Computed values

Task: estimate the harmonic transition-state theory on optB88-vdW//rev-vdW-DF2 result for the step HCOOH* → CHOH* + O* on DMPD-precovered Ru(10-15) (1.2 DMPD/nm²) (1.69 nm² cell, dmpd: 2,4-dimethylpentadienyl) (remark: the same calculation in rev-vdW-DF2 missed its lab check on clean surfaces' barriers; any barrier to entering the layer is left out).
Answer: log10 of the reaction probability per collision from the gas (300 °C, if the layer doesn't block it) -0.2

Task: estimate the harmonic transition-state theory on optB88-vdW//rev-vdW-DF2 result for the reaction SiH3N(CH3)2* → N(CH3)2* + SiH3* on Si-terminated tetragonal MoSi2(112) precovered with 16.9 Si per nm² (1.24 nm² cell) (remark: the same calculation in rev-vdW-DF2 missed its lab check on clean surfaces' barriers; the layer has a lower arrangement that the search missed; the surface itself rearranges; the layer rearranges into a lower form than its reference; may be too fast, as any rise to the separated fragments isn't counted).
Answer: log10 of the reaction probability per collision from the gas (300 °C) 0.0

Task: estimate the harmonic transition-state theory on optB88-vdW//rev-vdW-DF2 result for the reaction SiH3N(CH3)2* → N(CH3)2* + SiH3* on Si-terminated IrSi(011) (axes b < a < c) precovered with 5.1 F per nm² (1.57 nm² cell) (remark: the same calculation in rev-vdW-DF2 missed its lab check on clean surfaces' barriers; the surface itself rearranges; any barrier to entering the layer is left out; only an estimate, as no saddle converged; may be too fast, as any rise to the separated fragments isn't counted).
Answer: log10 of the reaction probability per collision from the gas (300 °C, if the layer doesn't block it) -3.5

Task: estimate the harmonic transition-state theory on RPBE//rev-vdW-DF2 result for the dissociation of adsorbed Si2H6 into adsorbed SiH3SiH2 and adsorbed H on the Si-terminated (111) surface of CoSi2 precovered with 4.0 cyclopentadienyl (Cp) per nm² (periodic surface cell of 1.49 square nanometres) (remark: the layer has a lower arrangement that the search missed).
Answer: log10 of the reaction probability per collision from the gas (300 °C, if the layer doesn't block it) -21.6

Task: estimate the harmonic transition-state theory on RPBE//rev-vdW-DF2 result for RhF6* → RhF5* + F* on Rh(111) already carrying 6.0 × 10¹⁴ CH3/cm² (periodic surface cell of 1.01 square nanometres) (remark: the search may have missed a lower arrangement of the layer; any barrier to entering the layer is left out; may be too fast, as any rise to the separated fragments isn't counted).
Answer: log10 of the reaction probability per collision from the gas (300 °C, if the layer doesn't block it) 0.0

Q: What does harmonic transition-state theory on RPBE//rev-vdW-DF2 give for the reaction SiCl4* → SiCl3* + Cl* on Si-terminated tetragonal WSi2(112) precovered with 7.2 N per nm² (1.24 nm² cell) (remark: the barrier may be too high, as the path starts above the reactants' lowest state; the saddle has no imaginary mode on a rigid slab; the surface itself rearranges; the layer rearranges into a higher form than its reference, and a lower one may exist)?
A: The log10 of the reaction probability per collision from the gas (300 °C, if the layer doesn't block it) is -20.9.

Q: What does harmonic transition-state theory on RPBE//rev-vdW-DF2 give for the reaction MoCp2Cl2* → MoCpCl2* + (Cp)* on Mo(110) precovered with 1.7 (Cp) per nm² (periodic surface cell of 1.75 square nanometres) (remark: the path may rise further; any barrier to entering the layer is left out; only an estimate, as no saddle converged; may be too fast, as any rise to the separated fragments isn't counted)?
A: The log10 of the reaction probability per collision from the gas (300 °C, if the layer doesn't block it) is -9.3.

Task: estimate the harmonic transition-state theory on RPBE//rev-vdW-DF2 result for AlH(CH3)2* → Al(CH3)2* + H* on Al-terminated θ-CuAl2(001) with 9.6 Cl/nm² preadsorbed (periodic surface cell of 1.46 square nanometres) (remark: the layer has a lower arrangement that the search missed; the surface itself rearranges; the layer rearranges into a higher form than its reference, and a lower one may exist; may include a further rebuilding of the surface; any barrier to entering the layer is left out).
Answer: log10 of the reaction probability per collision from the gas (300 °C, if the layer doesn't block it) -5.0

Q: What does harmonic transition-state theory on r2SCAN+rVV10//rev-vdW-DF2 give for the bond-breaking step HCOOH* → HCO* + OH* on Ir(211) with a pre-adsorbed (Cp) layer of 1.6 nm⁻² (periodic surface cell of 1.82 square nanometres) (remark: the same calculation in rev-vdW-DF2 missed its lab check on clean surfaces' barriers; any barrier to entering the layer is left out)?
A: The log10 of the reaction probability per collision from the gas (300 °C, if the layer doesn't block it) is 0.0.

Q: What does harmonic transition-state theory on RPBE//rev-vdW-DF2 give for the reaction Ti(C6H6)2* → Ti(cyclo[CCHCHCHCHCH])(C6H6)* + H* on Si-terminated C54-TiSi2(111) precovered with 13.2 H per nm² (periodic surface cell of 1.82 square nanometres) (remark: the layer has a lower arrangement that the search missed; the surface itself rearranges; counts from the reactant's rearranged layer; the search may have missed a lower arrangement of the layer; may include a further rebuilding of the surface; any barrier to entering the layer is left out; may be too fast, as any rise to the separated fragments isn't counted)?
A: The log10 of the reaction probability per collision from the gas (300 °C, if the layer doesn't block it) is -17.8.

Task: estimate the harmonic transition-state theory on r2SCAN+rVV10//rev-vdW-DF2 result for AlCl3* → AlCl2* + Cl* on a NiAl(110) slab (Al/Ni-terminated) with a preadsorbed EtCp coverage of 3.0 nm⁻² (periodic surface cell of 1.64 square nanometres) (remark: the same calculation in rev-vdW-DF2 missed its lab check on clean surfaces' barriers; any barrier to entering the layer is left out; may be too fast, as any rise to the separated fragments isn't counted).
Answer: log10 of the reaction probability per collision from the gas (300 °C, if the layer doesn't block it) 0.0

Q: What does harmonic transition-state theory on RPBE//rev-vdW-DF2 give for the dissociation of adsorbed RhCl(CO)2 into adsorbed Rh(CO)2 and adsorbed Cl on the Si-terminated (011) surface of MnP-type RhSi (b < a < c setting) precovered with 20.2 Rh per nm² (periodic surface cell of 1.58 square nanometres) (remark: the surface itself rearranges; may be too fast, as any rise to the separated fragments isn't counted)?
A: The log10 of the reaction probability per collision from the gas (300 °C) is 0.0.

Task: estimate the harmonic transition-state theory on rev-vdW-DF2 result for the dissociation of adsorbed SiH2I2 into adsorbed SiHI2 and H on Ni/Si-terminated NiSi(111) with 6.9 preadsorbed Cl atoms per nm² (periodic surface cell of 1.16 square nanometres) (remark: this method missed its lab check on clean surfaces' barriers).
Answer: log10 of the reaction probability per collision from the gas (300 °C, if the layer doesn't block it) -7.3

Task: estimate the harmonic transition-state theory on r2SCAN+rVV10//rev-vdW-DF2 result for the reaction Sc(Me-amd)Cp2* → ScCp2* + Me-amd* on Al/Sc-terminated Al3Sc(111) precovered with 10.3 Sc per nm² (2.03 nm² cell, Me-amd: N,N'-dimethylacetamidinate) (remark: the same calculation in rev-vdW-DF2 missed its lab check on clean surfaces' barriers; the barrier may be far too high, as the path may not begin at the reactant's lowest pose; may be too fast, as any rise to the separated fragments isn't counted).
Answer: log10 of the reaction probability per collision from the gas (300 °C) 0.0

Q: What does harmonic transition-state theory on r2SCAN+rVV10//rev-vdW-DF2 give for the reaction SiH3CH3* → CH3* + SiH3* on Ru/Si-terminated CsCl-type RuSi(110) precovered with 7.2 Cl per nm² (periodic surface cell of 0.97 square nanometres) (remark: the same calculation in rev-vdW-DF2 missed its lab check on clean surfaces' barriers; the barrier may be too high, as the path starts above the reactants' lowest state; the surface itself rearranges; the layer rearranges into a higher form than its reference, and a lower one may exist)?
A: The log10 of the reaction probability per collision from the gas (300 °C, if the layer doesn't block it) is -9.6.

Task: estimate the harmonic transition-state theory on rev-vdW-DF2 result for the reaction SiH3N(CH3)2* → N(CH3)2* + SiH3* on Si-terminated TaSi2(10-12) precovered with 7.9 Br per nm² (1.53 nm² cell) (remark: this method missed its lab check on clean surfaces' barriers; the layer has a lower arrangement that the search missed; the saddle has no imaginary mode on a rigid slab; the surface itself rearranges; the layer rearranges into a higher form than its reference, and a lower one may exist; may include a further rebuilding of the surface; a lower path, on which other bonds change too, may exist; may be too fast, as any rise to the separated fragments isn't counted).
Answer: log10 of the reaction probability per collision from the gas (300 °C, if the layer doesn't block it) -34.5

Q: What does harmonic transition-state theory on optB88-vdW//rev-vdW-DF2 give for the reaction AlH3(N(CH3)3)* → AlH3* + N(CH3)3* on Al/Co-terminated CoAl(110) precovered with 6.6 Cl per nm² (0.91 nm² cell) (remark: the same calculation in rev-vdW-DF2 missed its lab check on clean surfaces' barriers; no saddle was found on the path; may be too fast, as any rise to the separated fragments isn't counted)?
A: The log10 of the reaction probability per collision from the gas (300 °C, if the layer doesn't block it) is 0.0.

Q: What does harmonic transition-state theory on optB88-vdW//rev-vdW-DF2 give for the decomposition of Si2Cl6* to SiCl2SiCl3* + Cl* on the Co/Si termination of CoSi(100) in the presence of preadsorbed cobalt (20.5 atoms/nm²) (periodic surface cell of 1.17 square nanometres) (remark: the same calculation in rev-vdW-DF2 missed its lab check on clean surfaces' barriers; may be too fast, as any rise to the separated fragments isn't counted; further bonds break past the saddle)?
A: The log10 of the reaction probability per collision from the gas (300 °C) is 0.0.

Task: estimate the harmonic transition-state theory on r2SCAN+rVV10//rev-vdW-DF2 result for the dissociation of adsorbed TiBr4 into adsorbed TiBr3 and Br on the H-covered, Al-terminated Al3Ti(110) surface (17.1 H nm⁻²) (periodic surface cell of 1.4 square nanometres) (remark: the same calculation in rev-vdW-DF2 missed its lab check on clean surfaces' barriers; the layer rearranges into a higher form than its reference, and a lower one may exist; the search may have missed a lower arrangement of the layer; any barrier to entering the layer is left out; may be too fast, as any rise to the separated fragments isn't counted).
Answer: log10 of the reaction probability per collision from the gas (300 °C, if the layer doesn't block it) 0.0

Task: estimate the harmonic transition-state theory on RPBE//rev-vdW-DF2 result for H2O* → OH* + H* on Al/Rh-terminated RhAl(110) with 3.0 preadsorbed AlCl per nm² (periodic surface cell of 1.01 square nanometres) (remark: the search may have missed a lower arrangement of the layer; any barrier to entering the layer is left out).
Answer: log10 of the reaction probability per collision from the gas (300 °C, if the layer doesn't block it) -6.7

Task: estimate the harmonic transition-state theory on r2SCAN+rVV10//rev-vdW-DF2 result for the dissociation of adsorbed MoCl5 into adsorbed MoCl4 and Cl on the Mo-covered, Si-terminated Mo3Si(110) surface (17.7 Mo nm⁻²) (periodic surface cell of 1.35 square nanometres) (remark: the same calculation in rev-vdW-DF2 missed its lab check on clean surfaces' barriers; may be too fast, as any rise to the separated fragments isn't counted; a reactant or product has no intact minimum; further bonds break past the saddle).
Answer: log10 of the reaction probability per collision from the gas (300 °C) 0.0